Simulation summary

compound  symmetry  system  method  remark  surface energy σ [J/m^2]
hexagonal ScCr<sub>6</sub>Ge<sub>6</sub>(10-11) slab  P6/mmm  11.5 Å film  PBEsol  doubtful: the cells may be in different spin or electronic states, so their differences needn't come from the stated change  1.97